NbIr3 (#194) / HSE06 (remark: doubtful: it includes the strain energy of another functional's geometry) / formation energy -0.80 eV per atom
CdRu2P (#63) / LDA (remark: doubtful: it includes the strain energy of another functional's geometry) / formation energy -0.27 eV per atom
HfNbMn2 (#123) / LDA (remark: doubtful: it includes the strain energy of another functional's geometry) / formation energy -0.15 eV per atom
AlGaSSe2 (#44), 1:1 superlattice / PET-OMat-S (machine-learned potential) / formation energy -0.75 eV per atom
Y2RuZnC (#123) / r²SCAN-L (remark: doubtful: it includes the strain energy of another functional's geometry) / formation energy -0.48 eV per atom
MgAu2Ga (#194) / optB88-vdW (remark: doubtful: it includes the strain energy of another functional's geometry) / formation energy -0.43 eV per atom
L12-ordered CoPt3 / r²SCAN / formation energy -0.15 eV per atom
FeRuPt (I4mm) / LDA (remark: not the ground state; doubtful: it includes the strain energy of another functional's geometry) / formation energy -0.01 eV per atom
ordered AlSb0.5As0.5 (#187), 3:3 superlattice / PET-OMAD-S (machine-learned potential) / formation energy -0.11 eV per atom
TlCuO2 (#194) / MACE-MPA-0 (machine-learned potential) / formation energy -0.72 eV per atom
SnGeS2 (Pmc21), 1 + 1 superlattice / rev-vdW-DF2 / formation energy -0.49 eV per atom
Ni3Sb (#194) / RPA@r²SCAN / formation energy -0.13 eV per atom; vs measured: Ni3Sb (δ, Pmmn): formation enthalpy -75.3 kJ/mol